Compound	Symmetry	Theory	σ_abs/V for a small spherical nanoparticle in water at λ = 400–700 nm [μm²/μm³]	σ_abs/V for a small spherical nanoparticle in water at λ = 700–1350 nm [μm²/μm³]
Ag1 Mg3	No. 185	r²SCAN	8.9	3.2
Sn	P6/mmm	r²SCAN	4.1	2.0
LiNiGa	P63/mmc	r²SCAN	25	4.5
Ga4 Ir1 Sr1	No. 63	r²SCAN	17	4.0
Cu1 Rh1 Y2	No. 225	r²SCAN	25	8.3
Cu1 Ni2 Pt1 Sc4	No. 166	r²SCAN	24	7.6
Ag1 Cu2 La1	No. 63	r²SCAN	25	4.6
Al6 Ga12 W1	No. 148	r²SCAN	8.1	2.6